Computed values

Q: What does r²SCAN give for a-InGaZnO4 containing one V_O (mean over O sites bonded to 2 In + 2 Ga) (remark: a learned potential made the glass; not checked against measurements)?
A: The ΔE vs the average O site for the +2 charge state is -0.09 eV.